Relaxed structures from a DFT study of P on C's site at the C core of the Lomer edge dislocation in SiC (F-43m)

They can include metastable forms and reference structures, such as a clean host or a free molecule. Learned potentials proposed many of the starting structures, and made any amorphous part.

The defect in the dipole's cell (C279PSi280, charge +1), relaxed in r2SCAN:
560
Lattice="15.3561 -15.482 -1.5404 15.3562 15.482 1.5401 0 0 12.3218" pbc="T T T"
Si 15.321 -13.818 0
C 16.969 -12.726 0
C 13.922 -12.649 0
Si 15.747 -9.396 0
Si 18.823 -9.447 -0.001
Si 12.739 -9.314 0
Si 9.728 -9.202 0
C 20.426 -8.36 -0.002
C 14.277 -8.263 0
C 17.311 -8.306 -0.001
C 8.186 -8.194 0
C 11.27 -8.206 0
Si 6.65 -5.161 0
Si 9.725 -5.16 0
Si 12.732 -5.071 0
Si 15.724 -4.99 -0.001
Si 18.804 -4.957 -0.003
Si 21.93 -4.916 -0.016
Si 25.116 -4.898 0.001
C 8.187 -4.176 0
C 5.179 -4.058 0
C 11.195 -4.059 0
C 14.161 -3.906 0
C 17.206 -3.862 0
C 20.32 -3.799 -0.002
C 26.775 -3.825 -0.022
C 23.497 -3.726 -0.018
Si 7.039 -1.039 0
Si 9.337 -1.04 0
Si 4.182 -0.677 0
Si 12.197 -0.678 0
Si 1.136 -0.582 -0.002
Si 15.246 -0.584 0
Si 18.347 -0.516 -0.002
Si 28.756 -0.512 -0.012
Si 21.538 -0.361 -0.008
C 15.073 -14.905 1.541
Si 14.079 -11.556 1.542
Si 17.124 -11.632 1.54
C 18.758 -10.564 1.54
C 15.666 -10.488 1.54
C 12.68 -10.37 1.54
Si 8.186 -7.181 1.54
Si 11.271 -7.184 1.54
Si 14.285 -7.194 1.54
Si 17.318 -7.196 1.54
Si 20.422 -7.216 1.54
Si 23.535 -7.219 1.54
C 6.64 -6.176 1.54
C 9.733 -6.176 1.54
C 12.776 -6.117 1.54
C 15.784 -6.083 1.54
C 18.859 -6.08 1.54
C 21.974 -6.049 1.54
Si 8.188 -3.174 1.54
Si 5.255 -3.017 1.54
Si 11.122 -3.016 1.54
Si 14.034 -2.822 1.54
Si 17.076 -2.762 1.54
Si 27.02 -2.8 1.54
Si 20.192 -2.678 1.54
Si 23.275 -2.669 1.54
C 6.773 -2.048 1.54
C 9.603 -2.048 1.54
C 3.935 -1.758 1.54
C 12.442 -1.759 1.54
C 15.456 -1.671 1.54
C 18.536 -1.613 1.54
C 28.57 -1.612 1.54
C 21.699 -1.496 1.54
P 25.247 -1.494 1.54
Si 6.236 1.434 1.54
Si 10.141 1.433 1.54
Si 3.051 1.597 1.54
Si 13.327 1.596 1.54
Si 16.417 1.66 1.54
Si 19.439 1.757 1.54
Si 27.661 1.781 1.54
Si 22.258 2.09 1.54
Si 24.837 2.107 1.54
C 8.186 2.407 1.54
C 4.779 2.654 1.54
C 11.595 2.653 1.54
C 14.764 2.754 1.54
C 17.817 2.826 1.54
C 20.703 3.046 1.54
C 26.392 3.057 1.54
C 23.542 3.331 1.54
Si 6.618 5.939 1.54
Si 9.752 5.94 1.54
Si 12.905 6.034 1.54
Si 15.987 6.079 1.54
Si 18.994 6.162 1.54
Si 21.999 6.28 1.54
C 8.185 7.106 1.54
C 11.299 7.125 1.54
C 14.421 7.171 1.539
C 17.456 7.215 1.54
C 20.459 7.276 1.54
Si 19 10.409 1.54
Si 12.935 10.5 1.523
Si 16.01 10.486 1.539
C 14.525 11.617 1.539
C 17.571 11.575 1.54
Si 15.322 -13.816 3.083
C 16.97 -12.725 3.081
C 13.927 -12.641 3.086
Si 15.747 -9.395 3.081
Si 18.823 -9.447 3.081
Si 12.739 -9.313 3.081
Si 9.728 -9.2 3.081
C 20.426 -8.36 3.082
C 14.277 -8.262 3.081
C 17.312 -8.306 3.081
C 8.186 -8.193 3.08
C 11.27 -8.205 3.08
Si 6.649 -5.161 3.08
Si 9.725 -5.16 3.08
Si 12.732 -5.071 3.08
Si 15.724 -4.99 3.081
Si 18.804 -4.957 3.083
Si 21.93 -4.916 3.096
Si 25.116 -4.898 3.079
C 8.187 -4.176 3.08
C 5.179 -4.058 3.08
C 11.195 -4.058 3.08
C 14.161 -3.906 3.08
C 17.206 -3.862 3.081
C 20.32 -3.799 3.082
C 26.775 -3.825 3.102
C 23.497 -3.726 3.098
Si 7.039 -1.039 3.081
Si 9.337 -1.04 3.081
Si 4.182 -0.677 3.081
Si 12.197 -0.678 3.08
Si 1.136 -0.582 3.082
Si 15.246 -0.584 3.081
Si 18.347 -0.516 3.082
Si 28.756 -0.512 3.092
Si 21.537 -0.361 3.088
C 5.898 0.377 3.081
C 10.478 0.376 3.081
C 2.801 0.515 3.081
C 13.576 0.514 3.081
C 16.664 0.574 3.081
C 19.762 0.669 3.081
C 27.361 0.702 3.105
C 22.732 1.07 3.086
C 24.366 1.121 3.103
Si 8.186 3.573 3.081
Si 4.906 3.759 3.081
Si 11.468 3.758 3.081
Si 14.609 3.847 3.081
Si 17.658 3.915 3.08
Si 20.608 4.101 3.081
Si 26.482 4.113 3.082
Si 23.54 4.299 3.081
C 6.594 4.78 3.08
C 9.778 4.78 3.08
C 12.972 4.918 3.08
C 16.069 4.988 3.08
C 19.054 5.106 3.08
C 22.009 5.274 3.08
C 25.073 5.273 3.081
Si 11.3 8.268 3.08
Si 14.415 8.278 3.08
Si 17.448 8.282 3.08
Si 20.458 8.297 3.08
C 9.74 9.439 3.08
C 12.871 9.396 3.08
C 15.947 9.396 3.08
C 18.954 9.364 3.08
Si 14.678 12.716 3.08
Si 17.704 12.658 3.08
C 16.284 13.813 3.08
Si 25.609 -0.214 3.272
C 15.07 -14.904 4.621
Si 14.081 -11.553 4.625
Si 17.125 -11.632 4.622
C 18.758 -10.563 4.621
C 15.668 -10.486 4.622
C 12.682 -10.366 4.623
Si 8.186 -7.179 4.62
Si 11.272 -7.183 4.62
Si 14.286 -7.193 4.621
Si 17.32 -7.195 4.622
Si 20.424 -7.216 4.626
Si 23.539 -7.217 4.623
C 6.639 -6.175 4.62
C 9.733 -6.175 4.62
C 12.777 -6.117 4.62
C 15.786 -6.082 4.621
C 18.861 -6.08 4.623
C 21.975 -6.053 4.63
Si 8.187 -3.174 4.621
Si 5.252 -3.017 4.621
Si 11.123 -3.016 4.621
Si 14.038 -2.822 4.621
Si 17.09 -2.76 4.621
Si 20.243 -2.671 4.622
Si 26.851 -2.667 4.631
Si 23.518 -2.536 4.628
C 6.772 -2.048 4.621
C 9.603 -2.049 4.621
C 3.931 -1.758 4.621
C 12.444 -1.759 4.621
C 15.463 -1.671 4.621
C 18.556 -1.613 4.621
C 28.538 -1.611 4.623
C 21.764 -1.481 4.622
Si 6.236 1.434 4.621
Si 10.141 1.433 4.621
Si 3.051 1.597 4.622
Si 13.327 1.596 4.621
Si 16.416 1.66 4.621
Si 19.436 1.758 4.622
Si 27.672 1.789 4.644
Si 22.252 2.092 4.626
Si 24.829 2.134 4.647
C 8.186 2.407 4.621
C 4.779 2.654 4.621
C 11.595 2.654 4.621
C 14.763 2.755 4.621
C 17.816 2.827 4.621
C 20.699 3.049 4.622
C 26.394 3.064 4.627
C 23.53 3.344 4.63
Si 6.618 5.939 4.621
Si 9.752 5.94 4.621
Si 12.905 6.034 4.621
Si 15.987 6.079 4.621
Si 18.994 6.162 4.621
Si 21.999 6.28 4.621
C 8.185 7.106 4.621
C 11.299 7.125 4.621
C 14.421 7.171 4.622
C 17.455 7.215 4.621
C 20.458 7.277 4.62
Si 19 10.409 4.621
Si 12.935 10.5 4.637
Si 16.01 10.486 4.622
C 14.525 11.617 4.622
C 17.571 11.575 4.621
C 25.338 -1.468 4.663
Si 15.319 -13.816 6.161
C 16.969 -12.726 6.161
C 13.921 -12.646 6.161
Si 15.749 -9.393 6.161
Si 18.824 -9.447 6.162
Si 12.74 -9.31 6.161
Si 9.728 -9.196 6.161
C 20.428 -8.36 6.164
C 14.279 -8.261 6.161
C 17.314 -8.305 6.162
C 8.185 -8.19 6.161
C 11.271 -8.202 6.161
Si 6.649 -5.161 6.161
Si 9.725 -5.16 6.161
Si 12.734 -5.07 6.161
Si 15.729 -4.989 6.161
Si 18.815 -4.951 6.161
Si 21.958 -4.886 6.163
Si 25.122 -4.882 6.161
C 8.187 -4.177 6.161
C 5.178 -4.058 6.161
C 11.196 -4.059 6.161
C 14.163 -3.906 6.161
C 17.213 -3.861 6.161
C 20.336 -3.793 6.161
C 26.752 -3.794 6.162
C 23.542 -3.693 6.161
Si 7.038 -1.04 6.161
Si 9.337 -1.04 6.161
Si 4.18 -0.678 6.161
Si 12.197 -0.678 6.161
Si 1.131 -0.582 6.162
Si 15.248 -0.584 6.161
Si 18.352 -0.516 6.162
Si 28.742 -0.51 6.165
Si 21.546 -0.36 6.164
Si 25.546 -0.353 6.192
C 5.897 0.376 6.161
C 10.478 0.376 6.161
C 2.8 0.514 6.161
C 13.576 0.513 6.161
C 16.664 0.574 6.161
C 19.762 0.671 6.161
C 27.336 0.683 6.166
C 22.727 1.071 6.162
C 24.366 1.079 6.164
Si 8.187 3.574 6.161
Si 4.907 3.759 6.161
Si 11.468 3.758 6.161
Si 14.609 3.847 6.161
Si 17.658 3.915 6.161
Si 20.606 4.103 6.162
Si 26.482 4.117 6.166
Si 23.537 4.306 6.168
C 6.595 4.78 6.162
C 9.778 4.78 6.161
C 12.971 4.918 6.161
C 16.068 4.988 6.161
C 19.052 5.108 6.161
C 22.006 5.279 6.164
C 25.073 5.278 6.163
Si 11.298 8.269 6.163
Si 14.415 8.276 6.166
Si 17.447 8.283 6.161
Si 20.457 8.298 6.16
C 9.74 9.444 6.162
C 12.873 9.39 6.171
C 15.946 9.396 6.162
C 18.953 9.365 6.161
Si 14.646 12.72 6.163
Si 17.695 12.659 6.161
C 16.271 13.812 6.161
C 15.07 -14.905 7.701
Si 14.081 -11.553 7.697
Si 17.124 -11.632 7.701
C 18.758 -10.565 7.701
C 15.668 -10.486 7.7
C 12.682 -10.366 7.699
Si 8.186 -7.179 7.702
Si 11.272 -7.182 7.702
Si 14.287 -7.193 7.702
Si 17.323 -7.193 7.701
Si 20.43 -7.209 7.701
Si 23.543 -7.212 7.701
C 6.639 -6.175 7.702
C 9.733 -6.175 7.702
C 12.778 -6.117 7.702
C 15.788 -6.081 7.701
C 18.866 -6.077 7.701
C 21.987 -6.039 7.701
Si 8.187 -3.174 7.701
Si 5.251 -3.017 7.701
Si 11.124 -3.016 7.701
Si 14.039 -2.822 7.701
Si 17.093 -2.759 7.701
Si 20.251 -2.667 7.701
Si 26.837 -2.668 7.701
Si 23.538 -2.536 7.701
C 6.771 -2.048 7.701
C 9.603 -2.049 7.701
C 3.93 -1.759 7.701
C 12.445 -1.759 7.701
C 15.464 -1.671 7.701
C 18.558 -1.613 7.701
C 28.531 -1.611 7.701
C 21.77 -1.479 7.701
C 25.319 -1.479 7.701
Si 6.236 1.434 7.701
Si 10.141 1.433 7.701
Si 3.05 1.597 7.701
Si 13.327 1.595 7.701
Si 16.417 1.66 7.701
Si 19.438 1.758 7.701
Si 27.657 1.772 7.701
Si 22.254 2.091 7.701
Si 24.833 2.103 7.701
C 8.186 2.407 7.701
C 4.779 2.654 7.701
C 11.595 2.653 7.701
C 14.763 2.754 7.701
C 17.816 2.827 7.701
C 20.7 3.049 7.701
C 26.39 3.058 7.701
C 23.541 3.331 7.701
Si 6.62 5.94 7.702
Si 9.752 5.94 7.702
Si 12.905 6.034 7.702
Si 15.987 6.079 7.702
Si 18.993 6.163 7.701
Si 21.996 6.285 7.701
C 8.186 7.107 7.702
C 11.298 7.125 7.702
C 14.421 7.169 7.704
C 17.454 7.216 7.702
C 20.456 7.28 7.701
Si 18.997 10.41 7.701
Si 12.917 10.526 7.704
Si 16.004 10.49 7.702
C 14.519 11.62 7.702
C 17.567 11.575 7.701
Si 15.322 -13.816 9.238
C 16.97 -12.726 9.241
C 13.927 -12.641 9.236
Si 15.748 -9.395 9.241
Si 18.824 -9.447 9.24
Si 12.739 -9.313 9.241
Si 9.728 -9.2 9.241
C 20.427 -8.36 9.238
C 14.278 -8.262 9.241
C 17.313 -8.306 9.241
C 8.186 -8.193 9.242
C 11.27 -8.205 9.241
Si 6.649 -5.16 9.242
Si 9.725 -5.16 9.242
Si 12.734 -5.07 9.242
Si 15.729 -4.989 9.241
Si 18.815 -4.951 9.241
Si 21.958 -4.886 9.239
Si 25.122 -4.882 9.241
C 8.187 -4.176 9.242
C 5.178 -4.058 9.242
C 11.196 -4.058 9.242
C 14.163 -3.906 9.242
C 17.213 -3.861 9.241
C 20.336 -3.793 9.241
C 26.752 -3.794 9.24
C 23.542 -3.693 9.241
Si 7.038 -1.039 9.241
Si 9.337 -1.04 9.241
Si 4.18 -0.678 9.241
Si 12.197 -0.678 9.241
Si 1.131 -0.582 9.241
Si 15.248 -0.584 9.241
Si 18.352 -0.516 9.241
Si 28.742 -0.51 9.237
Si 21.546 -0.36 9.238
Si 25.546 -0.353 9.21
C 5.897 0.377 9.241
C 10.478 0.376 9.241
C 2.8 0.514 9.241
C 13.576 0.513 9.241
C 16.664 0.574 9.241
C 19.762 0.671 9.241
C 27.336 0.682 9.236
C 22.727 1.071 9.239
C 24.366 1.079 9.237
Si 8.187 3.573 9.241
Si 4.907 3.758 9.241
Si 11.468 3.757 9.241
Si 14.609 3.846 9.241
Si 17.658 3.915 9.241
Si 20.606 4.103 9.24
Si 26.482 4.117 9.236
Si 23.537 4.306 9.234
C 6.595 4.78 9.241
C 9.778 4.78 9.241
C 12.971 4.917 9.241
C 16.069 4.987 9.241
C 19.052 5.107 9.241
C 22.006 5.279 9.238
C 25.073 5.278 9.239
Si 11.297 8.274 9.241
Si 14.41 8.283 9.241
Si 17.445 8.284 9.241
Si 20.457 8.298 9.242
C 9.742 9.446 9.241
C 12.866 9.402 9.241
C 15.944 9.397 9.242
C 18.952 9.365 9.242
Si 14.64 12.722 9.241
Si 17.693 12.66 9.241
C 16.268 13.812 9.241
C 25.338 -1.468 10.739
C 15.073 -14.905 10.781
Si 14.079 -11.556 10.78
Si 17.124 -11.632 10.781
C 18.758 -10.564 10.781
C 15.666 -10.488 10.781
C 12.681 -10.37 10.781
Si 8.186 -7.18 10.782
Si 11.272 -7.184 10.782
Si 14.285 -7.194 10.781
Si 17.32 -7.196 10.78
Si 20.423 -7.217 10.776
Si 23.539 -7.217 10.779
C 6.64 -6.176 10.782
C 9.733 -6.176 10.782
C 12.777 -6.117 10.782
C 15.785 -6.083 10.781
C 18.861 -6.08 10.779
C 21.975 -6.053 10.772
Si 8.187 -3.174 10.782
Si 5.252 -3.016 10.782
Si 11.123 -3.016 10.782
Si 14.038 -2.822 10.782
Si 17.09 -2.76 10.781
Si 20.244 -2.671 10.78
Si 26.851 -2.666 10.77
Si 23.518 -2.536 10.773
C 6.772 -2.048 10.782
C 9.603 -2.048 10.782
C 3.931 -1.758 10.782
C 12.444 -1.759 10.782
C 15.463 -1.671 10.782
C 18.556 -1.613 10.781
C 28.538 -1.611 10.779
C 21.765 -1.481 10.78
Si 6.236 1.434 10.781
Si 10.141 1.433 10.782
Si 3.051 1.597 10.781
Si 13.327 1.596 10.781
Si 16.416 1.66 10.781
Si 19.437 1.758 10.78
Si 27.672 1.789 10.759
Si 22.252 2.092 10.776
Si 24.829 2.134 10.754
C 8.186 2.407 10.782
C 4.78 2.653 10.781
C 11.595 2.653 10.782
C 14.763 2.754 10.782
C 17.816 2.826 10.782
C 20.699 3.049 10.78
C 26.394 3.064 10.774
C 23.53 3.344 10.772
Si 6.62 5.94 10.781
Si 9.752 5.94 10.781
Si 12.905 6.034 10.781
Si 15.987 6.079 10.78
Si 18.994 6.162 10.781
Si 21.999 6.28 10.781
C 8.186 7.107 10.78
C 11.298 7.125 10.78
C 14.421 7.169 10.779
C 17.455 7.215 10.781
C 20.458 7.277 10.782
Si 18.997 10.41 10.782
Si 12.917 10.526 10.779
Si 16.004 10.49 10.781
C 14.519 11.62 10.781
C 17.567 11.576 10.782
Si 25.608 -0.214 12.13
C 5.898 0.377 12.322
C 10.478 0.376 12.322
C 2.801 0.515 12.322
C 13.576 0.514 12.322
C 16.664 0.574 12.321
C 19.762 0.669 12.321
C 27.361 0.703 12.297
C 22.732 1.07 12.316
C 24.365 1.121 12.299
Si 8.187 3.573 12.322
Si 4.906 3.758 12.321
Si 11.468 3.758 12.322
Si 14.609 3.847 12.322
Si 17.658 3.915 12.322
Si 20.608 4.101 12.321
Si 26.482 4.113 12.319
Si 23.54 4.299 12.32
C 6.595 4.78 12.321
C 9.778 4.78 12.322
C 12.972 4.918 12.321
C 16.069 4.988 12.321
C 19.054 5.106 12.322
C 22.009 5.274 12.322
C 25.073 5.274 12.321
Si 11.298 8.269 12.32
Si 14.415 8.276 12.317
Si 17.447 8.283 12.321
Si 20.458 8.297 12.322
C 9.74 9.444 12.321
C 12.873 9.39 12.312
C 15.946 9.395 12.32
C 18.953 9.364 12.322
Si 14.646 12.72 12.319
Si 17.695 12.66 12.321
C 16.271 13.812 12.322
